β-Si3N4(0001) with 6.0 OH and 6.0 NH per nm², reaction O-H* + MoF6 → O-MoF5* + HF, 1.50 nm² cell, gas at 10 Pa by transition-state theory on HSE06-D3(BJ)//r2SCAN+rVV10 (remark: r2SCAN+rVV10 missed its lab check on sticking probabilities; includes a surface proton's move; the slab has a lower form) → log10 of net reaction events per site per second at 150 °C, disregarding competing reactions -6.1, log10 of net reaction events per site per second at 250 °C, disregarding competing reactions -4.9, log10 of net reaction events per site per second at 350 °C, disregarding competing reactions -4.1, log10 of net reaction events per site per second at 450 °C, disregarding competing reactions -3.5
amorphous SiO$_2$ surface bearing 4.1 OH groups per nm², reaction O-H* + TiI4 → O-TiI3* + HI, 1.45 nm² supercell, gas pressure 10 Pa by transition-state theory on HSE06-D3(BJ)//r2SCAN+rVV10 (remark: r2SCAN+rVV10 missed its lab check on sticking probabilities; a lower path may exist; one patch of a glass that a learned potential made; the slab has a lower form) → log10 of net reaction events per site per second at 150 °C, disregarding competing reactions 4.0, log10 of net reaction events per site per second at 250 °C, disregarding competing reactions 3.8, log10 of net reaction events per site per second at 350 °C, disregarding competing reactions 3.1, log10 of net reaction events per site per second at 450 °C, disregarding competing reactions 2.4
amorphous Al$_2$O$_3$ surface bearing 7.2 OH groups per nm², reaction C4H10O3P* + H* → BuPO3H2 at a full inhibitor layer of butylphosphonic acid (bound by BuPO3H2 + OH* → PC4H10O3* + H2O; 5.4 per nm²), 1.11 nm² supercell by transition-state theory on r2SCAN+rVV10 (remark: this method missed its lab check on layers' densities and losses; a higher saddle may lie on the way; one patch of a glass that a learned potential made; other bonds change too; the loss may only thin the layer; the slab has a lower form) → log10 of net reaction events per site per second at 150 °C, disregarding competing reactions -1.1, log10 of net reaction events per site per second at 250 °C, disregarding competing reactions 1.6, log10 of net reaction events per site per second at 350 °C, disregarding competing reactions 3.4, log10 of net reaction events per site per second at 450 °C, disregarding competing reactions 4.7
clean tungsten (110) surface, reaction MoO2Cl2 → MoOCl2* + O* at a full inhibitor layer of butanal (bound by butanal → C4H7O* + ½ H2; 4.0 per nm²), 1.48 nm² supercell, gas pressure 10 Pa by transition-state theory on optB88-vdW//r2SCAN+rVV10 (remark: not checked against measurements; the inhibitors move aside, over an unknown barrier; the product can fall back, so it assumes a further step that takes 1 s; with estimated vibrations) → log10 of net reaction events per site per second at 250 °C, disregarding competing reactions 3.6, log10 of net reaction events per site per second at 400 °C, disregarding competing reactions -0.3, log10 of net reaction events per site per second at 550 °C, disregarding competing reactions -2.8
H-covered Ru(0001) (1 ML, fcc sites), reaction H2 → H* + H*, 1.01 nm² supercell, gas pressure 10 Pa by transition-state theory on r2SCAN+rVV10 (remark: this method missed its lab check on barriers; assumes that the H is carried off; the product is barely a minimum) → log10 of net reaction events per site per second at 150 °C, disregarding competing reactions -5.4, log10 of net reaction events per site per second at 250 °C, disregarding competing reactions -3.8, log10 of net reaction events per site per second at 350 °C, disregarding competing reactions -2.6, log10 of net reaction events per site per second at 450 °C, disregarding competing reactions -2.1
amorphous HfO2 with 6.7 OH per nm², reaction [C4H9O3P]H* + MoCl5 → [C4H9O3P]MoCl4* + HCl at a full inhibitor layer of butylphosphonic acid (bound by BuPO3H2 + OH* → PC4H10O3* + H2O; 3.3 per nm²), less one molecule per cell,, 1.19 nm² cell, gas at 10 Pa by transition-state theory on rev-vdW-DF2//r2SCAN+rVV10 (remark: not checked against measurements; from a constrained structure, not a true saddle; one patch of a glass that a learned potential made; the true top may be higher; with estimated vibrations) → log10 of net reaction events per site per second at 250 °C, disregarding competing reactions -7.3, log10 of net reaction events per site per second at 400 °C, disregarding competing reactions -6.1, log10 of net reaction events per site per second at 550 °C, disregarding competing reactions -5.4
amorphous Ta$_2$O$_5$ surface bearing 4.7 OH groups per nm², reaction [C2H5O]* + Ru(EtCp)2 → EtCp* + [C2H5O]Ru(EtCp) (Ru(EtCp)2 = bis(ethylcyclopentadienyl)ruthenium) at a full inhibitor layer of ethanol (bound by EtOH + OH* → C2H5O* + H2O; 4.7 per nm²), less one molecule per cell,, 1.27 nm² supercell, gas pressure 10 Pa by transition-state theory on rev-vdW-DF2//r2SCAN+rVV10 (remark: not checked against measurements; no saddle was found; one patch of a glass that a learned potential made; the products lie above the transition state; the slab has a lower form; with estimated vibrations) → log10 of net reaction events per site per second at 150 °C, disregarding competing reactions -26.6, log10 of net reaction events per site per second at 250 °C, disregarding competing reactions -20.8, log10 of net reaction events per site per second at 350 °C, disregarding competing reactions -16.9
bare TiN(100), reaction MoCl5 → MoCl4* + Cl* at a full inhibitor layer of CF3COOH (bound by CF3COOH → C2O2F3* + ½ H2; 5.6 per nm²), less one molecule per cell,, 1.78 nm² cell, gas at 10 Pa by transition-state theory on optB88-vdW//r2SCAN+rVV10 (remark: not checked against measurements; the product can fall back, so it assumes a further step that takes 1 s; with estimated vibrations) → log10 of net reaction events per site per second at 250 °C, disregarding competing reactions -3.2, log10 of net reaction events per site per second at 400 °C, disregarding competing reactions -5.8, log10 of net reaction events per site per second at 550 °C, disregarding competing reactions -7.4
clean molybdenum (110) surface, reaction MoO2Cl2 → MoO2Cl* + Cl* at a full inhibitor layer of 1,2,4-triazole (bound by triazole → C2H3N3*; 2.6 per nm²), 1.54 nm² supercell, gas pressure 10 Pa by transition-state theory on optB88-vdW//r2SCAN+rVV10 (remark: not checked against measurements; the product can fall back, so it assumes a further step that takes 1 s; with estimated vibrations) → log10 of net reaction events per site per second at 250 °C, disregarding competing reactions -0.2, log10 of net reaction events per site per second at 400 °C, disregarding competing reactions 0.7, log10 of net reaction events per site per second at 550 °C, disregarding competing reactions 0.5
bare Cu(111), reaction [C6H5S]* + Hf(NMe2)4 → NMe2* + [C6H5S]Hf(NMe2)3 (Hf(NMe2)4 = tetrakis(dimethylamido)hafnium) at a full inhibitor layer of benzenethiol (bound by PhSH → C6H5S* + ½ H2; 5.4 per nm²), less one molecule per cell,, 1.48 nm² cell, gas at 10 Pa by transition-state theory on r2SCAN+rVV10 (remark: not checked against measurements; a higher saddle may lie on the way; an inhibitor lifts off the surface, over an unknown barrier; from a constrained structure, not a true saddle; with estimated vibrations) → log10 of net reaction events per site per second at 150 °C, disregarding competing reactions -27.4, log10 of net reaction events per site per second at 250 °C, disregarding competing reactions -23.2, log10 of net reaction events per site per second at 350 °C, disregarding competing reactions -20.3